Calculated properties

When the reaction [C8H17O3P]H* + HfCp(NMe2)3 → [C8H17O3P]Hf(C5H5)(NMe2)2* + HNMe2 (HfCp(NMe2)3 = (cyclopentadienyl)tris(dimethylamido)hafnium) at a full inhibitor layer of octylphosphonic acid (bound by OctPO3H2 → PC8H18O3* + ½ H2; 5.4 per nm²), less one molecule per cell, on clean (111) surface of copper (1.48 nm² supercell, gas pressure 10 Pa) is calculated with transition-state theory on rev-vdW-DF2//r2SCAN+rVV10 (remark: not checked against measurements; a structure isn't fully relaxed; from a constrained structure, not a true saddle; the final products' energy is unknown; the reference layer relaxed to a lower form; the top may be a constrained point on the way into the layer; with estimated vibrations), the log10 of the site-normalized net reaction rate in s⁻¹ at 150 °C, with competing channels neglected is -47.9, the log10 of the site-normalized net reaction rate in s⁻¹ at 250 °C, with competing channels neglected is -39.3 and the log10 of the site-normalized net reaction rate in s⁻¹ at 350 °C, with competing channels neglected is -33.4.